First-principles data

Pb2ZrNbO6 (Fm-3m) by DFT (PBEsol) => formation energy per atom -2.28 eV per atom
Be3ZnO4 (Amm2) by DFT (PBEsol) => formation energy per atom -2.38 eV per atom
W2SeTe3 (C2/m) by DFT (PBEsol) (remark: doubtful: it includes the strain energy of another functional's geometry) => formation energy per atom -0.10 eV per atom
Ba2SrSc2S6 (I4mm) by DFT (PBEsol) => formation energy per atom -2.02 eV per atom